Relaxed structures from a DFT study of the reaction O-InMe2* + H → O-InMe* + CH4 (ligand's removal by a hydrogen atom; following O-H* + InMe3 → O-InMe2* + CH4; the grafted In is bonded to one O and one OH of the surface) on α-cristobalite SiO2(101) with 4.9 single silanols per nm²

They can include metastable forms, forms that only their symmetry keeps from distorting, and reference structures, such as a clean host or a free molecule. Many lattices were held, and may come from another functional. Learned potentials proposed many of the starting structures, and made any amorphous part.

A slab (1 C, 18 H, 1 In, 64 O and 32 Si atoms, net moment 1 μB), relaxed in r2SCAN+rVV10 with the first 40 atoms held:
116
Lattice="12.8567 0 0 -2.0524 12.6918 0 0 0 25" pbc="T T F"
H 7.08 2.814 6
H 3.353 5.987 6
H -0.375 9.16 6
H 8.755 12.333 6
H 1.73 0.184 6.474
H 10.859 3.357 6.474
H 7.132 6.53 6.474
H 3.405 9.703 6.474
O 5.86 1.102 7.332
O 2.133 4.275 7.332
O 11.262 7.448 7.332
O 7.535 10.621 7.332
Si 6.589 2.542 7.355
Si 2.862 5.715 7.355
Si -0.866 8.888 7.355
Si 8.264 12.061 7.355
Si 2.254 0.294 7.843
O 9.266 0.518 7.774
Si 11.383 3.467 7.843
O 5.539 3.691 7.774
Si 7.656 6.64 7.843
O 1.812 6.864 7.774
Si 3.929 9.813 7.843
O 10.942 10.037 7.774
O 0 2.816 7.898
O 9.129 5.989 7.898
O 5.402 9.162 7.898
O 1.675 12.335 7.898
Si 5.232 0.017 8.345
O 2.383 1.84 8.29
Si 1.505 3.19 8.345
O 11.512 5.013 8.29
Si 10.634 6.363 8.345
O 7.785 8.186 8.29
Si 6.907 9.536 8.345
O 4.058 11.358 8.29
O 7.806 2.577 8.414
O 4.078 5.75 8.414
O 0.351 8.923 8.414
O 9.48 12.096 8.414
Si 9.105 1.719 8.854
O 10.408 2.674 8.867
Si 5.377 4.892 8.858
O 6.681 5.846 8.867
Si 1.652 8.07 8.862
O 2.96 9.017 8.865
Si 10.777 11.238 8.852
O -0.775 12.191 8.866
O 5.28 0.645 9.827
O 1.521 3.825 9.827
O 10.651 6.996 9.828
O 6.944 10.176 9.822
O 10.537 10.664 10.342
O 8.909 1.148 10.355
O 5.172 4.331 10.362
O 1.459 7.555 10.384
Si 4.561 0.375 11.243
O 0.036 2.169 11.236
O 9.177 5.328 11.233
O 5.478 8.481 11.204
Si 6.252 9.906 11.243
O 1.723 11.658 11.182
Si 0.843 3.577 11.266
Si 9.965 6.746 11.261
O 3.556 1.606 11.533
O -0.156 4.802 11.598
O 8.942 7.953 11.589
O 5.215 11.105 11.557
Si 9.364 1.352 11.897
Si 5.612 4.517 11.912
Si 1.891 7.778 11.934
Si 11.031 10.862 11.873
O -0.358 10.243 12.065
O 10.834 0.755 12.165
O 7.096 3.939 12.163
O 3.369 7.175 12.191
O 9.455 2.914 12.295
O 5.7 6.081 12.321
O -1.709 12.429 12.256
O 5.712 0.385 12.396
Si 12.388 1.125 12.379
O 2 3.568 12.397
Si 8.646 4.308 12.386
O 11.116 6.764 12.398
Si 4.93 7.495 12.38
O 1.991 9.325 12.385
O 7.391 9.941 12.392
Si 1.155 10.727 12.411
Si 3.313 2.676 12.726
Si -0.404 5.919 12.748
Si 8.717 9.075 12.739
Si 4.994 12.227 12.699
O 8.305 0.535 12.821
O 4.572 3.692 12.841
O 0.844 6.94 12.847
O 9.982 10.075 12.83
O -0.22 1.812 13.838
O 8.887 5.017 13.837
O 5.22 8.251 13.806
O 1.311 11.556 13.766
H 3.127 0.885 14.029
O 2.988 1.851 14.092
H 6.133 8.179 14.129
H 5.029 10.494 14.123
O 4.717 11.416 14.117
H 0.693 1.766 14.161
H 9.794 4.97 14.172
O -0.748 5.183 14.162
O 8.355 8.342 14.151
H -0.381 4.302 14.304
H 8.705 7.453 14.288
H 3.084 8.724 15.079
In 2.6 11.374 15.438
C 2.686 9.228 15.959
H 1.658 8.924 16.156
H 3.319 9.064 16.829
